Calculated properties

| crystal | system | theory | remark | result |
|---|---|---|---|---|
| gas-phase reaction InH2Me → InH2 + Me | - | a collision-limit estimate on ωB97M-V//PBE0-D3(BJ) | not checked against measurements | upper bound on log10(k∞/s⁻¹) at 200 °C -12.7; upper bound on log10(k∞/s⁻¹) at 300 °C -7.5; upper bound on log10(k∞/s⁻¹) at 400 °C -3.8 |
| gas-phase reaction SiMe3(StBu) → SiMe3 + StBu | - | a collision-limit estimate on r2SCAN-D4//PBE0-D3(BJ) | not checked against measurements | upper bound on log10(k∞/s⁻¹) at 200 °C -19.6; upper bound on log10(k∞/s⁻¹) at 300 °C -12.8; upper bound on log10(k∞/s⁻¹) at 400 °C -8.0 |
| gas-phase reaction CdMe2 → CdMe + Me | - | a collision-limit estimate on CCSD(T)//PBE0-D3(BJ) | not checked against measurements | upper bound on log10(k∞/s⁻¹) at 200 °C -11.0; upper bound on log10(k∞/s⁻¹) at 300 °C -5.9; upper bound on log10(k∞/s⁻¹) at 400 °C -2.3 |
| gas-phase reaction Ir(dmp)3 → Ir(dmp)2 + dmp | dmp: 3-dimethylaminopropyl | a collision-limit estimate on r2SCAN-D4//PBE0-D3(BJ) | not checked against measurements | upper bound on log10(k∞/s⁻¹) at 200 °C -6.1; upper bound on log10(k∞/s⁻¹) at 300 °C -1.1; upper bound on log10(k∞/s⁻¹) at 400 °C 2.5 |
| gas-phase reaction Ge(NMe2)(OiPr)3 → Ge(OiPr)3 + NMe2 | - | a collision-limit estimate on ωB97M(2)//PBE0-D3(BJ) | not checked against measurements | upper bound on log10(k∞/s⁻¹) at 200 °C -15.6; upper bound on log10(k∞/s⁻¹) at 300 °C -9.3; upper bound on log10(k∞/s⁻¹) at 400 °C -4.9 |
| gas-phase reaction PdF2 → PdF + F | - | a collision-limit estimate on r2SCAN-D4//PBE0-D3(BJ) | not checked against measurements; spin-orbit coupling is treated only roughly; a ground state's spin is unsure | upper bound on log10(k∞/s⁻¹) at 200 °C -20.0; upper bound on log10(k∞/s⁻¹) at 300 °C -13.6; upper bound on log10(k∞/s⁻¹) at 400 °C -9.1 |
| gas-phase reaction ZrCl3I → ZrCl3 + I | - | a collision-limit estimate on ωB97M-V//PBE0-D3(BJ) | not checked against measurements | upper bound on log10(k∞/s⁻¹) at 200 °C -17.7; upper bound on log10(k∞/s⁻¹) at 300 °C -11.7; upper bound on log10(k∞/s⁻¹) at 400 °C -7.5 |
| gas-phase reaction Si(GeH3)Cl3 → SiCl3 + GeH3 | - | a collision-limit estimate on ωB97M(2)//PBE0-D3(BJ) | not checked against measurements | upper bound on log10(k∞/s⁻¹) at 200 °C -16.1; upper bound on log10(k∞/s⁻¹) at 300 °C -10.1; upper bound on log10(k∞/s⁻¹) at 400 °C -5.8 |
| gas-phase reaction Hf(NMe2)3(OEt) → Hf(NMe2)3 + OEt | - | a collision-limit estimate on ωB97M-V//PBE0-D3(BJ) | not checked against measurements | upper bound on log10(k∞/s⁻¹) at 200 °C -36.8; upper bound on log10(k∞/s⁻¹) at 300 °C -27.0; upper bound on log10(k∞/s⁻¹) at 400 °C -20.1 |
| gas-phase reaction BCl3(py) → BCl3 + pyridine | py: pyridine | a collision-limit estimate on ωB97M-V//PBE0-D3(BJ) | not checked against measurements | upper bound on log10(k∞/s⁻¹) at 200 °C 6.2; upper bound on log10(k∞/s⁻¹) at 300 °C 8.3; upper bound on log10(k∞/s⁻¹) at 400 °C 9.8 |
| gas-phase reaction PtMe2(cod) → PtMe2 + cod | cod: 1,5-cyclooctadiene | a collision-limit estimate on PBE0-D3(BJ) | not checked against measurements | upper bound on log10(k∞/s⁻¹) at 200 °C -5.6; upper bound on log10(k∞/s⁻¹) at 300 °C -1.1; upper bound on log10(k∞/s⁻¹) at 400 °C 2.0 |
| gas-phase reaction P(vinyl)Cl2 → PCl2 + vinyl | - | a collision-limit estimate on ωB97M(2)//PBE0-D3(BJ) | not checked against measurements | upper bound on log10(k∞/s⁻¹) at 200 °C -17.8; upper bound on log10(k∞/s⁻¹) at 300 °C -11.3; upper bound on log10(k∞/s⁻¹) at 400 °C -6.8 |
| the gas-phase reaction Ti(tBu)(OMe)3 → Ti(OMe)3 + tBu | - | a collision-limit estimate on CCSD(T)//PBE0-D3(BJ) | not checked against measurements | upper bound on log10(k∞/s⁻¹) at 200 °C -2.4; upper bound on log10(k∞/s⁻¹) at 300 °C 1.9; upper bound on log10(k∞/s⁻¹) at 400 °C 4.8 |
| the gas-phase reaction InBr3(OH2) → InBr3 + H2O | - | a collision-limit estimate on r2SCAN-D4//PBE0-D3(BJ) | not checked against measurements | upper bound on log10(k∞/s⁻¹) at 200 °C 8.3; upper bound on log10(k∞/s⁻¹) at 300 °C 9.7; upper bound on log10(k∞/s⁻¹) at 400 °C 10.7 |
| the gas-phase reaction SiF3(NEtMe) → SiF3 + NEtMe | - | a collision-limit estimate on r2SCAN-D4//PBE0-D3(BJ) | not checked against measurements | upper bound on log10(k∞/s⁻¹) at 200 °C -25.1; upper bound on log10(k∞/s⁻¹) at 300 °C -17.3; upper bound on log10(k∞/s⁻¹) at 400 °C -11.8 |
| gas-phase reaction [GaH2(NEtMe)]2 → 2 GaH2(NEtMe) | - | a collision-limit estimate on r2SCAN-D4//PBE0-D3(BJ) | not checked against measurements | upper bound on log10(k∞/s⁻¹) at 200 °C 0.2; upper bound on log10(k∞/s⁻¹) at 300 °C 3.8; upper bound on log10(k∞/s⁻¹) at 400 °C 6.3 |
| gas-phase reaction Hf(iBu)(NMe2)3 → Hf(NMe2)3 + iBu | - | a collision-limit estimate on ωB97M-V//PBE0-D3(BJ) | not checked against measurements | upper bound on log10(k∞/s⁻¹) at 200 °C -15.8; upper bound on log10(k∞/s⁻¹) at 300 °C -9.4; upper bound on log10(k∞/s⁻¹) at 400 °C -5.0 |
| the gas-phase reaction TaCl5(py) → TaCl5 + pyridine | py: pyridine | a collision-limit estimate on r2SCAN-D4//PBE0-D3(BJ) | not checked against measurements | upper bound on log10(k∞/s⁻¹) at 200 °C 6.2; upper bound on log10(k∞/s⁻¹) at 300 °C 8.4; upper bound on log10(k∞/s⁻¹) at 400 °C 9.9 |
| gas-phase reaction SiF4(NMe3) → SiF4 + NMe3 | - | a collision-limit estimate on ωB97M-V//PBE0-D3(BJ) | not checked against measurements | upper bound on log10(k∞/s⁻¹) at 200 °C 12.7 |
| gas-phase reaction ZnHEt → ZnEt + H | - | a collision-limit estimate on r2SCAN-D4//PBE0-D3(BJ) | not checked against measurements | upper bound on log10(k∞/s⁻¹) at 200 °C -18.3; upper bound on log10(k∞/s⁻¹) at 300 °C -12.2; upper bound on log10(k∞/s⁻¹) at 400 °C -7.9 |
| gas-phase reaction W(PF3)6 → W(PF3)5 + PF3 | - | a collision-limit estimate on ωB97M-V//PBE0-D3(BJ) | not checked against measurements | upper bound on log10(k∞/s⁻¹) at 200 °C -2.2; upper bound on log10(k∞/s⁻¹) at 300 °C 1.8; upper bound on log10(k∞/s⁻¹) at 400 °C 4.7 |
| gas-phase reaction La(dmae)3 → La(dmae)2 + dmae | dmae: 2-dimethylaminoethoxo | a collision-limit estimate on PBE0-D3(BJ) | not checked against measurements; the functionals disagree widely | upper bound on log10(k∞/s⁻¹) at 200 °C -32.8; upper bound on log10(k∞/s⁻¹) at 300 °C -23.4; upper bound on log10(k∞/s⁻¹) at 400 °C -16.8 |
| the gas-phase reaction WF5Cl → WF4Cl + F | - | a collision-limit estimate on ωB97M(2)//PBE0-D3(BJ) | not checked against measurements | upper bound on log10(k∞/s⁻¹) at 200 °C -31.6; upper bound on log10(k∞/s⁻¹) at 300 °C -23.0; upper bound on log10(k∞/s⁻¹) at 400 °C -16.9 |
| the gas-phase reaction SiEtF3 → SiF3 + Et | - | a collision-limit estimate on PBE0-D3(BJ) | not checked against measurements | upper bound on log10(k∞/s⁻¹) at 200 °C -23.6; upper bound on log10(k∞/s⁻¹) at 300 °C -16.0; upper bound on log10(k∞/s⁻¹) at 400 °C -10.8 |
| gas-phase reaction BMe2 → BMe + Me | - | a collision-limit estimate on ωB97M-V//PBE0-D3(BJ) | not checked against measurements | upper bound on log10(k∞/s⁻¹) at 200 °C -17.1; upper bound on log10(k∞/s⁻¹) at 300 °C -11.2; upper bound on log10(k∞/s⁻¹) at 400 °C -7.0 |
| gas-phase reaction InH2Me → InHMe + H | - | a collision-limit estimate on CCSD(T)//PBE0-D3(BJ) | not checked against measurements | upper bound on log10(k∞/s⁻¹) at 200 °C -16.4; upper bound on log10(k∞/s⁻¹) at 300 °C -10.6; upper bound on log10(k∞/s⁻¹) at 400 °C -6.6 |
| gas-phase reaction GeH(NMe2)3 → GeH(NMe2)2 + NMe2 | - | a collision-limit estimate on CCSD(T)//PBE0-D3(BJ) | not checked against measurements | upper bound on log10(k∞/s⁻¹) at 200 °C -14.3; upper bound on log10(k∞/s⁻¹) at 300 °C -8.2; upper bound on log10(k∞/s⁻¹) at 400 °C -3.9 |
| gas-phase reaction NH2I → NHI + H | - | a collision-limit estimate on ωB97M(2)//PBE0-D3(BJ) | not checked against measurements | upper bound on log10(k∞/s⁻¹) at 200 °C -27.4; upper bound on log10(k∞/s⁻¹) at 300 °C -19.7; upper bound on log10(k∞/s⁻¹) at 400 °C -14.2 |
| the gas-phase reaction Cr(OAc)3 → Cr(OAc)2 + OAc | - | a collision-limit estimate on PBE0-D3(BJ) | not checked against measurements | upper bound on log10(k∞/s⁻¹) at 200 °C -15.9; upper bound on log10(k∞/s⁻¹) at 300 °C -9.7; upper bound on log10(k∞/s⁻¹) at 400 °C -5.3 |
| gas-phase reaction In(NMe2)(OH)2 → In(NMe2)(OH) + OH | - | a collision-limit estimate on CCSD(T)//PBE0-D3(BJ) | not checked against measurements; the program warned about an electronic state | upper bound on log10(k∞/s⁻¹) at 200 °C -20.8; upper bound on log10(k∞/s⁻¹) at 300 °C -14.0; upper bound on log10(k∞/s⁻¹) at 400 °C -9.2 |
| gas-phase reaction BCl3(NH3) → BCl3 + NH3 | - | a collision-limit estimate on ωB97M-V//PBE0-D3(BJ) | not checked against measurements | upper bound on log10(k∞/s⁻¹) at 200 °C 6.8; upper bound on log10(k∞/s⁻¹) at 300 °C 8.7; upper bound on log10(k∞/s⁻¹) at 400 °C 10.0 |
| the gas-phase reaction Pd(acac)2 → Pd(acac) + acac | acac: acetylacetonato | a collision-limit estimate on ωB97M-V//PBE0-D3(BJ) | not checked against measurements; unsure, as CCSD(T) disagrees | upper bound on log10(k∞/s⁻¹) at 200 °C -13.5; upper bound on log10(k∞/s⁻¹) at 300 °C -7.2; upper bound on log10(k∞/s⁻¹) at 400 °C -2.8 |